Calculated properties

YSeCl7 (No. 146) by r2SCAN+D4 => formation enthalpy -1.35 eV/atom
CdMnO2 (No. 166) by r2SCAN+U => formation enthalpy -1.63 eV/atom
BaCu2P4 (No. 70) by r2SCAN+rVV10 => formation enthalpy -0.59 eV/atom
SbOCl9 (R3) by r2SCAN+D4 => formation enthalpy -0.41 eV/atom